Computed values

1. low-density a-InGaZnO₄ model with ρ = 5.24 g·cm⁻³, Zn atom (bonded to 4 O; 3.39 Å from the defect) at an O vacancy (charge 0; the missing O was bonded to 1 In, 1 Ga and 1 Zn; nearest metals In at 1.4 Å, Ga at 1.4 Å, Zn at 2.6 Å, Zn at 3.4 Å and Zn at 3.5 Å): DFT (r2SCAN) (remark: not checked against measurements; a learned potential made the glass; with the core hole its sign may differ) initial-state Zn 1s binding-energy shift (relative to its element's mean in the defect-free film) 0.23 eV, initial-state Zn 1s binding-energy shift (relative to the same atom without the defect) 0.05 eV
2. amorphous In-Ga-Zn oxide (In:Ga:Zn = 2:2:1), Zn atom (bonded to 5 O; 2.50 Å from the defect) at interstitial H (charge +1; as a hydroxyl; nearest metals Ga at 2.3 Å, Ga at 2.3 Å, Zn at 2.4 Å, Zn at 2.5 Å and In at 2.6 Å): DFT (r2SCAN) (remark: not checked against measurements; a learned potential made the glass; includes a lasting rearrangement of the glass; without the cell's charged background, about 0.2 eV higher per unit of positive charge; with the core hole its sign may differ) initial-state Zn 1s binding-energy shift (relative to its element's mean in the defect-free film) -0.08 eV, initial-state Zn 1s binding-energy shift (relative to the same atom without the defect) -0.09 eV
3. amorphous indium-zinc oxide (1:3 In:Zn), Zn atom (bonded to 4 O; 3.86 Å from the defect) at an O vacancy (charge 0; the missing O was bonded to 2 In and 1 Zn; nearest metals Zn at 1.6 Å, In at 1.9 Å, In at 2.3 Å, Zn at 2.7 Å and Zn at 3.1 Å): DFT (r2SCAN) (remark: not checked against measurements; a learned potential made the glass; it may ionize in a larger cell; with the core hole its sign may differ) initial-state Zn 1s binding-energy shift (relative to its element's mean in the defect-free film) 0.47 eV, initial-state Zn 1s binding-energy shift (relative to the same atom without the defect) 0.01 eV
4. amorphous multicomponent oxide with In, Ga and Zn cations in a mole ratio of 1:1:4, Zn atom (bonded to 4 O; 2.62 Å from the defect) at interstitial H (charge -1; as H on metal; nearest metals In at 1.8 Å, Ga at 2.4 Å, Zn at 2.6 Å, Zn at 2.7 Å and Ga at 3.3 Å): DFT (r2SCAN) (remark: not checked against measurements; a learned potential made the glass; usually not the lowest form at this charge; without the cell's charged background, about 0.2 eV higher per unit of positive charge; with the core hole its sign may differ) initial-state Zn 1s binding-energy shift (relative to its element's mean in the defect-free film) -0.34 eV, initial-state Zn 1s binding-energy shift (relative to the same atom without the defect) -0.19 eV
5. amorphous In-Ga-Zn oxide (In:Ga:Zn = 2:1:1), Zn atom (bonded to 4 O; 2.66 Å from the defect) at an O vacancy (charge +2; the missing O was bonded to 3 In and 1 Zn; nearest metals In at 2.2 Å, In at 2.6 Å, Zn at 2.7 Å, In at 2.7 Å and In at 3.3 Å): DFT (r2SCAN) (remark: not checked against measurements; a learned potential made the glass; includes a lasting rearrangement of the glass; without the cell's charged background, about 0.2 eV higher per unit of positive charge; with the core hole its sign may differ) initial-state Zn 1s binding-energy shift (relative to its element's mean in the defect-free film) 0.39 eV, initial-state Zn 1s binding-energy shift (relative to the same atom without the defect) 0.59 eV
6. amorphous Ga-Zn oxide (Ga:Zn = 1:5), Zn atom (neighbours O at 1.83, 1.92 and 2.06 Å; nearest metal Zn at 2.81 Å), defect-free, quenched sample 1: DFT (r2SCAN) (remark: not checked against measurements; a learned potential made the glass) initial-state Zn 1s binding-energy shift (relative to its element's mean in the defect-free film) 1.02 eV
7. amorphous multicomponent oxide with In, Ga and Zn cations in a mole ratio of 5:1:6, Zn atom (bonded to 4 O; 3.92 Å from the defect) at an O vacancy holding two H (charge +2; as one H on metal and a hydroxyl; the missing O was bonded to 1 In, 1 Ga and 1 Zn; nearest metals Zn at 1.7 Å, Ga at 2.0 Å, In at 2.8 Å, Zn at 3.3 Å and Zn at 3.3 Å): DFT (r2SCAN) (remark: not checked against measurements; a learned potential made the glass; without the cell's charged background, about 0.2 eV higher per unit of positive charge; with the core hole its sign may differ) initial-state Zn 1s binding-energy shift (relative to its element's mean in the defect-free film) 0.44 eV, initial-state Zn 1s binding-energy shift (relative to the same atom without the defect) 0.04 eV
8. amorphous multicomponent oxide with In, Ga and Zn cations in a mole ratio of 1:4:1, Zn atom (bonded to 5 O; 3.93 Å from the defect) at an O vacancy (charge 0; the missing O was bonded to 3 Ga; nearest metals Ga at 1.6 Å, Ga at 1.7 Å, Ga at 2.4 Å, Ga at 2.8 Å and Ga at 3.2 Å): DFT (r2SCAN) (remark: not checked against measurements; a learned potential made the glass; with the core hole its sign may differ) initial-state Zn 1s binding-energy shift (relative to its element's mean in the defect-free film) -0.37 eV, initial-state Zn 1s binding-energy shift (relative to the same atom without the defect) 0.02 eV
9. amorphous In-Zn oxide (In:Zn = 1:2), Zn atom (bonded to 4 O; 2.55 Å from the defect) at interstitial H (charge +1; as a hydroxyl; nearest metals Zn at 2.4 Å, Zn at 2.6 Å, Zn at 2.6 Å, In at 2.7 Å and In at 2.8 Å): DFT (r2SCAN) (remark: not checked against measurements; a learned potential made the glass; without the cell's charged background, about 0.2 eV higher per unit of positive charge; with the core hole its sign may differ) initial-state Zn 1s binding-energy shift (relative to its element's mean in the defect-free film) -0.01 eV, initial-state Zn 1s binding-energy shift (relative to the same atom without the defect) 0.19 eV
10. amorphous In-Ga-Zn oxide (In:Ga:Zn = 1:3:6), Zn atom (neighbours O at 1.88, 1.89, 1.92 and 2.11 Å; nearest metal Ga at 2.95 Å; 2.75 Å from the defect) at an O vacancy (charge +2; the missing O was bonded to 1 Ga and 3 Zn; nearest metals Zn at 2.0 Å, Zn at 2.5 Å, Zn at 2.7 Å, Ga at 2.8 Å and Ga at 3.1 Å): DFT (r2SCAN) (remark: not checked against measurements; a learned potential made the glass; includes a lasting rearrangement of the glass; without the cell's charged background, about 0.2 eV higher per unit of positive charge; with the core hole its sign may differ) initial-state Zn 1s binding-energy shift (relative to its element's mean in the defect-free film) -0.54 eV, initial-state Zn 1s binding-energy shift (relative to the same atom without the defect) -0.53 eV
11. amorphous multicomponent oxide with In, Ga and Zn cations in a mole ratio of 2:1:2, Zn atom (bonded to 4 O; 2.13 Å from the defect) at an O vacancy (charge +2; the missing O was bonded to 2 Ga and 1 Zn; nearest metals Zn at 2.1 Å, Ga at 2.3 Å, Ga at 2.8 Å, Zn at 3.1 Å and In at 3.1 Å): DFT (r2SCAN) (remark: not checked against measurements; a learned potential made the glass; without the cell's charged background, about 0.2 eV higher per unit of positive charge; with the core hole its sign may differ) initial-state Zn 1s binding-energy shift (relative to its element's mean in the defect-free film) 0.41 eV, initial-state Zn 1s binding-energy shift (relative to the same atom without the defect) 0.07 eV
12. amorphous gallium-zinc oxide (1:2 Ga:Zn), Zn atom (bonded to 4 O; 3.83 Å from the defect) at an O vacancy holding one H (charge +1; as H on metal; the missing O was bonded to 4 Zn; nearest metals Zn at 1.8 Å, Zn at 2.0 Å, Zn at 2.5 Å, Zn at 3.0 Å and Ga at 3.0 Å): DFT (r2SCAN) (remark: not checked against measurements; a learned potential made the glass; without the cell's charged background, about 0.2 eV higher per unit of positive charge; with the core hole its sign may differ) initial-state Zn 1s binding-energy shift (relative to its element's mean in the defect-free film) -0.56 eV, initial-state Zn 1s binding-energy shift (relative to the same atom without the defect) -0.25 eV